| crystal | case | functional | remark | transition level above valence band of amorphous SiO2 (0/-1) [eV] | transition level below conduction band of amorphous SiO2 (0/-1) [eV] |
|---|---|---|---|---|---|
| interstitial H near the interface of SiO2 on the polar faces of 4H-SiC | 0.6 Å into the amorphous SiO2 from interface 1, the Si face, (0001), of 4H-SiC against SiO2, bonded to 1 Si at charge +1, bonded to 1 Si at charge -1 | HSE06 | one site in one model; this method missed its lab check | 4.46 | 3.02 |